Formula, Case, Method, Remark, Quadrupole coupling C_Q of ¹⁷O [MHz], Field-gradient asymmetry η
low-density a-InGaZnO₄ (ρ = 5.24 g/cm³), "O atom (bonded to 1 In, 1 Ga and 1 Zn; 3.96 Å from the defect) at an O vacancy holding one H (charge +1; as H on metal; the missing O was bonded to 1 In, 1 Ga and 1 Zn; nearest metals Zn at 1.8 Å, In at 2.0 Å, Ga at 2.8 Å, Zn at 3.0 Å and Zn at 3.3 Å)", r2SCAN meta-GGA, such values missed their lab check; a learned potential made the glass; the structure isn't a minimum in HSE06, 3.80, 0.71